| Compound | Space group | Functional | net spin moment [μB per atom] |
|---|---|---|---|
| TiMoB2 | Pmc21, No. 26 | DFT-r2SCAN | 0.0 |